First-principles data

Within LDA, a substitutional P impurity at the Se site (next to 4 Hg) in Hg3Zn3S4Se2 [P3m1, #156] (1 of 6 replaced) (remark: doubtful: it includes the strain energy of another functional's geometry) is found to have a substitution energy of 1.0 eV.